At the transition-state theory on ωB97M-V//r2SCAN+rVV10 level, bis(tert-butylimido)bis(dimethylamido)molybdenum adsorbed on a full inhibitor layer of aniline (bound by aniline + OH* → C6H6N* + H2O; 4.5 per nm²) on amorphous Al2O3 with 7.2 OH per nm² (1.11 nm² cell) (remark: not checked against measurements; crowded by its periodic images; one patch of a glass that a learned potential made; the slab has a lower form; with estimated vibrations) shows a log10 of the rate constant of molecular desorption in s⁻¹ (150 °C) of 9.8, a log10 of the rate constant of molecular desorption in s⁻¹ (250 °C) of 11.7 and a log10 of the rate constant of molecular desorption in s⁻¹ (350 °C) of 13.0.
According to transition-state theory on r2SCAN+rVV10, trichloro(cyclopentadienyl)hafnium adsorbed on a full inhibitor layer of aniline (bound by aniline → C6H6N* + ½ H2; 5.4 per nm²), less one molecule per cell, on bare (111) face of copper (supercell area of 1.48 nm²) (remark: not checked against measurements; with estimated vibrations) has a log10 of the rate constant of molecular desorption in s⁻¹ (150 °C) of 12.5.
According to transition-state theory on optB88-vdW//r2SCAN+rVV10, bis(ethylcyclopentadienyl)ruthenium adsorbed on a full inhibitor layer of dichlorodimethylsilane (bound by SiMe2Cl2 + H* → SiC2H6Cl* + HCl; 2.8 per nm²) on amorphous SiO2 surface with an OH density of 4.1 nm⁻² (supercell area of 1.45 nm²) (remark: not checked against measurements; one patch of a glass that a learned potential made; the slab has a lower form; with estimated vibrations) has a log10 of the rate constant of molecular desorption in s⁻¹ (150 °C) of 9.5, a log10 of the rate constant of molecular desorption in s⁻¹ (250 °C) of 11.2 and a log10 of the rate constant of molecular desorption in s⁻¹ (350 °C) of 12.3.
At the transition-state theory on optB88-vdW//r2SCAN+rVV10 level, H2 adsorbed on β-Si3N4(0001) with 6.0 OH and 6.0 NH per nm², carrying the product of Mo(CO)6 → Mo(CO)5* + CO (1.50 nm² cell) (remark: not checked against measurements; the slab has a lower form) shows a log10 of the rate constant of molecular desorption in s⁻¹ (150 °C) of 12.8, a log10 of the rate constant of molecular desorption in s⁻¹ (250 °C) of 12.9, a log10 of the rate constant of molecular desorption in s⁻¹ (350 °C) of 12.9 and a log10 of the rate constant of molecular desorption in s⁻¹ (450 °C) of 12.9.
According to transition-state theory on r2SCAN+rVV10, bis(ethylcyclopentadienyl)ruthenium adsorbed on a full inhibitor layer of ethanol (bound by EtOH → C2H5O* + ½ H2; 5.4 per nm²), less one molecule per cell, on bare (0001) face of cobalt (supercell area of 1.47 nm²) (remark: not checked against measurements; the reference layer relaxed to a lower form; with estimated vibrations) has a log10 of the rate constant of molecular desorption in s⁻¹ (150 °C) of 12.4.
At the transition-state theory on rev-vdW-DF2//r2SCAN+rVV10 level, (cyclopentadienyl)tris(dimethylamido)hafnium adsorbed on a full inhibitor layer of hexafluoroacetylacetone (enol) (bound by Hhfac → C5HO2F6* + ½ H2; 2.5 per nm²) on bare (0001) face of ruthenium (supercell area of 1.57 nm²) (remark: not checked against measurements; with estimated vibrations) shows a log10 of the rate constant of molecular desorption in s⁻¹ (150 °C) of 12.1.
At the transition-state theory on optB88-vdW//r2SCAN+rVV10 level, tetrakis(ethylmethylamido)hafnium adsorbed on a full inhibitor layer of acetic acid (bound by AcOH + OH* → C2H3O2* + H2O; 6.7 per nm²), less one molecule per cell, on amorphous HfO2 with 6.7 OH per nm² (1.19 nm² cell) (remark: not checked against measurements; crowded by its periodic images; one patch of a glass that a learned potential made; with estimated vibrations) shows a log10 of the rate constant of molecular desorption in s⁻¹ (150 °C) of 10.7.
According to transition-state theory on HSE06-D3(BJ)//r2SCAN+rVV10, HfI4 adsorbed on Si(100)-(2×1), with one H on each dimer atom (1.18 nm² cell) (remark: not checked against measurements) has a log10 of the rate constant of molecular desorption in s⁻¹ (150 °C) of 8.7, a log10 of the rate constant of molecular desorption in s⁻¹ (250 °C) of 10.4, a log10 of the rate constant of molecular desorption in s⁻¹ (350 °C) of 11.5 and a log10 of the rate constant of molecular desorption in s⁻¹ (450 °C) of 12.3.
According to transition-state theory on rev-vdW-DF2//r2SCAN+rVV10, Mo(CO)6 adsorbed on a full inhibitor layer of butanoic acid (bound by nPrCOOH → C4H7O* + O* + ½ H2; 3.9 per nm²), less one molecule per cell, on bare (110) face of molybdenum (supercell area of 1.54 nm²) (remark: not checked against measurements; it binds more strongly between the inhibitors; rates may be too high at low temperature; with estimated vibrations) has a log10 of the rate constant of molecular desorption in s⁻¹ (150 °C) of 12.8.
At the transition-state theory on rev-vdW-DF2//r2SCAN+rVV10 level, H2 adsorbed on bare Pt(111) (1.07 nm² cell) (remark: this method missed its lab check on desorption; its electronic state is in doubt) shows a log10 of the rate constant of molecular desorption in s⁻¹ (150 °C) of 11.4, a log10 of the rate constant of molecular desorption in s⁻¹ (250 °C) of 11.4, a log10 of the rate constant of molecular desorption in s⁻¹ (350 °C) of 11.3 and a log10 of the rate constant of molecular desorption in s⁻¹ (450 °C) of 11.2.
At the transition-state theory on HSE06-D3(BJ)//r2SCAN+rVV10 level, HfCl4 adsorbed on a full inhibitor layer of (dimethylamino)trimethylsilane (bound by SiMe3(NMe2) + H* → SiC3H9* + C2H7N; 2.7 per nm²) on a-WO3 surface (4.1 OH nm⁻²) representing the native oxide of tungsten (supercell area of 1.46 nm²) (remark: not checked against measurements; one patch of a glass that a learned potential made; with estimated vibrations) shows a log10 of the rate constant of molecular desorption in s⁻¹ (150 °C) of 11.2, a log10 of the rate constant of molecular desorption in s⁻¹ (250 °C) of 12.2 and a log10 of the rate constant of molecular desorption in s⁻¹ (350 °C) of 12.9.
According to transition-state theory on optB88-vdW//r2SCAN+rVV10, butanethiol adsorbed on 4H-SiC(0001) surface with each outermost Si atom capped by a single H (supercell area of 0.98 nm²) (remark: not checked against measurements; on the hexagonally stacked one of this polytype's two terraces) has a log10 of the rate constant of molecular desorption in s⁻¹ (150 °C) of 11.6 and a log10 of the rate constant of molecular desorption in s⁻¹ (250 °C) of 12.6.
According to transition-state theory on r2SCAN+rVV10, tricarbonyl(trimethylenemethane)ruthenium adsorbed on a full inhibitor layer of 1-hexyne (bound by BuCCH → C6H9* + ½ H2; 5.6 per nm²), less one molecule per cell, on bare TiN(100) surface (supercell area of 1.78 nm²) (remark: not checked against measurements; with estimated vibrations) has a log10 of the rate constant of molecular desorption in s⁻¹ (150 °C) of 12.3.
At the transition-state theory on HSE06-D3(BJ)//r2SCAN+rVV10 level, methylsilane adsorbed on Si0.5Ge0.5(100)-(2×1):Cl (1 Cl per dimer atom) (supercell area of 1.22 nm²) (remark: not checked against measurements; one random arrangement of the alloy) shows a log10 of the rate constant of molecular desorption in s⁻¹ (150 °C) of 12.9.
At the transition-state theory on rev-vdW-DF2//r2SCAN+rVV10 level, tetrakis(dimethylamido)hafnium adsorbed on a full inhibitor layer of butanethiol (bound by BuSH → C4H9* + S* + ½ H2; 2.7 per nm²), less one molecule per cell, on bare (110) face of tungsten (supercell area of 1.48 nm²) (remark: not checked against measurements; the inhibitors move aside, over an unknown barrier; with estimated vibrations) shows a log10 of the rate constant of molecular desorption in s⁻¹ (150 °C) of 11.3.
According to transition-state theory on optB88-vdW//r2SCAN+rVV10, tricarbonyl(trimethylenemethane)ruthenium adsorbed on a full inhibitor layer of acetylacetone (enol) (bound by Hacac + OH* → C5H7O2* + H2O; 2.8 per nm²) on Cu2O(100) model of the Cu native oxide, with 5.6 bridging OH sites per nm² (supercell area of 1.43 nm²) (remark: not checked against measurements; with estimated vibrations) has a log10 of the rate constant of molecular desorption in s⁻¹ (150 °C) of 12.2.
According to transition-state theory on r2SCAN+rVV10, tetrakis(dimethylamido)hafnium adsorbed on a full inhibitor layer of butanethiol (bound by BuSH + OH* → C4H9S* + H2O; 5.2 per nm²) on amorphous InGaZnO4 surface with an OH density of 6.9 nm⁻² (supercell area of 1.16 nm²) (remark: not checked against measurements; one patch of a glass that a learned potential made; the slab has a lower form; with estimated vibrations) has a log10 of the rate constant of molecular desorption in s⁻¹ (150 °C) of 11.9.